| compound | symmetry | case | functional | result | expt. |
|---|---|---|---|---|---|
| ZrSn3Se8 | R-3m | - | sX-LDA | calculated lowest direct band-gap energy E_dir 0.259 eV | - |
| LaBiAl₂O₆ | R3 | - | SG4 | calculated lowest direct band-gap energy E_dir 3.259 eV | - |
| BeTe | P4₂/mnm | -1% uniaxial strain along [110] | r2SCAN+D4 | calculated lowest direct band-gap energy E_dir 2.435 eV | unstrained BeTe (F-43m): smallest direct gap = 4.1 eV (298 K) |
| Mg₅ZnO₆ | R32 | +1% biaxial strain in the (0001) plane | hybrid DFT (HSE06) | calculated lowest direct band-gap energy E_dir 4.332 eV | - |
| Si2CN4 | Aea2 | +2.4% uniaxial strain along [100] | HISS | calculated lowest direct band-gap energy E_dir 6.680 eV; energy relative to the unstrained structure 3.866 meV per atom; applied uniaxial stress (σ > 0 for tension) 3.971 GPa | - |
| Mg₃HgZn₄Se₈ | P3m1 | - | hybrid DFT (HSE06) | calculated lowest direct band-gap energy E_dir 1.535 eV; hole effective mass mh* harmonically averaged over directions 0.433 m_e | - |
| HgZn4Se2Te3 | R3m | +2.4% uniaxial strain along [11-20], other dimensions held | GW (G₀W₀@r2SCAN) | calculated lowest direct band-gap energy E_dir 0.596 eV | - |
| Si₂ZrTiO₈ | Imm2 | - | hybrid DFT (HSE06) | calculated lowest direct band-gap energy E_dir 3.710 eV | - |
| Pb4CdSTe4 | R-3m | +1.6% biaxial strain in the (0001) plane, other dimensions held | GW (G₀W₀@r2SCAN) | calculated lowest direct band-gap energy E_dir 1.042 eV | - |
| LaYCN₂O₂ | P3m1 | at 15 GPa | HISS+SOC | calculated lowest direct band-gap energy E_dir 5.831 eV | - |
| Mg2GeO4 | Fd-3m | - | MGGAC | calculated lowest direct band-gap energy E_dir 4.523 eV | Mg2GeO4 (spinel, Fd-3m): optical gap = 5.1 eV (film, spectroscopic ellipsometry) |
| MgZnGeS₄ | I-4 | +2.4% uniaxial strain along [110] | DFT (PBEsol) | calculated lowest direct band-gap energy E_dir 2.234 eV | - |